PBEsol gives GaV4Si (#123) (remark: doubtful: two programs disagree under PBEsol) an extinction coefficient at 589 nm of 3.271.
BEEF-vdW gives the (001) surface of NbNiSi (Pnma) (10.5 Å film) (remark: doubtful: it includes the strain energy of another functional's geometry) a surface energy of 2.77 J/m².
r2SCAN gives a (100)-oriented AlMg2NaS4 surface (#121) (12.0 Å film) a surface energy of 0.81 J/m².
HSE06 gives a neutral Br-site vacancy (site 2 of 2) in cesium copper tribromide (#139) (30-atom cell, from the pure elements) (remark: doubtful: it includes the strain energy of another functional's geometry) a formation energy of -0.14 eV.
r2SCAN gives a (11-20)-oriented ZnVSrF6 surface (#149) (5.4 Å film) a calculated band gap of 1.45 eV.
PET-OMAD-S (machine-learned potential) gives a neutral Pt-on-Ge antisite (4-fold site) in PtCu4Ca2Ge3 (#115) (30-atom cell, from the pure elements) a formation energy of -0.21 eV.
AM05 predicts that AlAu4Ag4 (#8) has a density of states within about 0.4 eV of the Fermi level of 0.297 states/eV per atom.
r2SCAN predicts that a Ca dopant on an Y site in beta-YDS (#12) (1 in 6) has a substitution energy of 4.37 eV.
MACE-MPA-0 (machine-learned potential) predicts that ordered Cs0.5Na0.5CdSb (#164) has an elastic constant C44 of 12.18 GPa, a Poisson's ratio (Hill average) of 0.280, a longitudinal speed of sound in a polycrystal of 2.780 km/s, a transverse speed of sound in a polycrystal of 1.537 km/s and an elastic Debye temperature of 158.2 K.
HSE06 predicts that a S dopant on an O site (3-fold site) in beta-zinc molybdate (1 in 32) has a calculated widest gap near the Fermi level of 2.390 eV and a calculated gap between filled and empty levels of 2.390 eV. Experiment gives undoped ZnMoO4 (wolframite, P2/c) a band gap of 3.22 eV.
OFR2 gives a neutral Sn-site vacancy (site 1 of 2) in Sn4PbTe5 (#12) (30-atom cell, from the pure elements) (remark: doubtful: it includes the strain energy of another functional's geometry) a formation energy of 0.86 eV.
r2SCAN predicts that a neutral native Ga interstitial in Ga2InAs3 (#1) (36-atom cell) has a largest shift of a host atom of 0.135 Å.
HSE06+D3(BJ) gives Ce2GeCl2 (#164) a largest spin moment on one atom of 0.979 μB.
r2SCAN predicts that IrMn3Ti2Hf2 (#47) (remark: doubtful) has a net magnetic moment of 0.19 μB per atom.
PBEsol gives TiSiO4 (Pmmm) a volume of 9.2 Å³ per atom.
SevenNet-0 (machine-learned potential) predicts that Ta7Mo (I4/mmm) has a bulk modulus of 205 GPa.
r2SCAN gives BiY2O2 (#139) a lattice constant a of 3.869 Å and a lattice constant c of 13.49 Å. As measured, it has a = 3.873, c = 13.264 Å (ThCr2Si2 type, polycrystal, nominal O content x = 1.6, excess interstitial O, powder XRD Rietveld).
PBEsol predicts that the (100) surface of Ir3Cu4Al3 (P2/m) (5.6 Å film) has a calculated band gap of 0.00 eV.
PBEsol predicts that Ru substituting for Co (next to 9 Co and 3 Ni) in Co2NiAl (R3m) (25% Ru) has a lattice constant a of 2.594 Å, a lattice constant c of 47.56 Å, a mean distance from the doped site to its 12 nearest neighbours of 2.578 Å and a change in volume per atom of 3.522 %.
LDA predicts that a neutral In vacancy (next to 3 N and 1 P) in In2Al2NP3 (P3m1) (32-atom cell, from the pure elements) (remark: doubtful: it includes the strain energy of another functional's geometry) has a formation energy of 4.68 eV.
HISS gives InRh3 (#139) a density of states within about 0.2 eV of the Fermi level of 0.332 states/eV per atom and a mean Fermi velocity of 3.799 10⁵ m/s.
r2SCAN gives Nb substituting for Hf (14-fold site) in Hf6CoP2 (P31m) (1 in 18) a lattice constant a of 7.266 Å, a lattice constant c of 3.485 Å, a mean distance from the doped site to its 2 nearest neighbours of 2.475 Å and a change in volume per atom of -0.716 %.
r²SCAN-L predicts that VMo2WSe8 (#25) has a density of states within about 0.4 eV of the Fermi level of 0.347 states/eV per atom.
PBEsol gives a film with its surfaces parallel to the (110) planes of InZnPtZr (about 9 Å thick, with Cd for the outermost In) a mean distance to the nearest neighbour of 2.717 Å, a height between the outermost atoms of 7.803 Å and a distance from a replaced site to the nearest atom of the rest of the film of 2.785 Å.